ZnInGaO4 in R3m, Ce on Zn's site, ordered model, charge +2, no free-carrier scattering, 1e20 defects/cm³, 300 K, relaxation-time approximation
functional: r²SCAN + T-matrix and Boltzmann transport
remark: this method missed its lab check on dopants that give free carriers; the defect's scattering is probably a little low; the real, disordered material conducts heat much less well
phonon frequency (below which 50% of the heat is carried): 1.5 THz
phonon mean free path (below which 50% of the heat is carried): 71 nm